Simulation summary

WPdGe2 (P21)
functional: DFT (PBE)
average W-site bond length (13 nearest neighbors): 2.879 Å